We ran DFT (r2SCAN) on ScInO3 [Pnma, orthorhombic] (remark: has imaginary modes) and found that its softest phonon mode frequency (negative if unstable) is -139 cm⁻¹, its largest phonon frequency in the Brillouin zone is 728 cm⁻¹ and its ωLO,max at Γ is 728 cm⁻¹. We ran r²SCAN+SOC on mobile holes (h⁺) in beta-AgBiSe2 (remark: The undoped crystal's own electrons and holes change the coefficient by 10 μV/K or more up to 10¹⁸ per cm³ at 300 K, up to 10¹⁹ at 600 K and up to 10²⁰ at 900 K, and the second set's often at heavier doping and lower temperature too. Those values hang on the gap, and on giving electrons and holes the same relaxation time. r2SCAN usually makes a gap too narrow. HSE06 gives these bands a gap of 0.38 eV) and found that its Seebeck coefficient at 600 K and a carrier concentration of 1e+18 cm⁻³ is 144 μV/K, its Seebeck coefficient at 600 K and a carrier concentration of 1e+19 cm⁻³ is 308 μV/K, its Seebeck coefficient at 600 K and a carrier concentration of 1e+20 cm⁻³ is 286 μV/K and its Seebeck coefficient at 600 K and a carrier concentration of 1e+21 cm⁻³ is 118 μV/K. We ran DFT (r2SCAN) on alpha′-AlH3 and found that its static dielectric constant ε0 is 8.5. We ran DFT (r2SCAN) on BaNiS2 [P4/nmm] (remark: has imaginary modes; may be too low, without LO-TO splitting) and found that its largest phonon frequency in the Brillouin zone is 313 cm⁻¹. When KPrGeSe4 [P2_1, monoclinic] is calculated with r²SCAN+rVV10 and r²SCAN, the 44 component of the elastic stiffness tensor in Voigt notation is 9.8 GPa, the 55 component of the elastic stiffness tensor in Voigt notation is 13.7 GPa, the 66 component of the elastic stiffness tensor in Voigt notation is 13.5 GPa, the 15 component of the elastic stiffness tensor in Voigt notation is -8.3 GPa, the 25 component of the elastic stiffness tensor in Voigt notation is 0.7 GPa and the 35 component of the elastic stiffness tensor in Voigt notation is 2.0 GPa. We ran DFT (r2SCAN) on SrZn2As2 [P-3m1, trigonal] and found that its one-dimensional r.m.s. amplitude of vibration of strontium atoms at 298 K is 0.094 Å, its one-dimensional r.m.s. amplitude of vibration of zinc atoms at 298 K is 0.106 Å and its one-dimensional r.m.s. amplitude of vibration of arsenic atoms at 298 K is 0.086 Å. When alpha-VTeO4 [P2_1/c, monoclinic] (at T = 600 K) is calculated with r²SCAN+U+rVV10, the frequency below which phonons contribute 50% of κL is 61 cm⁻¹ and the frequency below which phonons contribute 90% of κL is 325 cm⁻¹. When D011 NiAl3 (at T = 300 K) is calculated with DFT (r2SCAN), the cubic force at classical thermal amplitudes (% of harmonic) is 17, the Γ_4ph as a percentage of Γ_total for heat-carrying phonons is 5 and the off-diagonal contribution to lattice thermal conductivity in percent is 6.